{"formula": "Si(100)-(2×1), with one H on each dimer atom, then modified (added HCl: 0.8 per nm²)", "case": "recoil ejection of H from the surface, kick along the outward normal to the H atom, which has 1 H-Si bond to the surface and lies 0.49 Å below the highest atom, 1.18 nm² cell at 0 K", "xc": "DFT (r2SCAN)", "remark": "Bader's method divides the host's own bonds unreliably", "mean Bader charge on the bonded Si neighbors before the kick [e]": 0.60}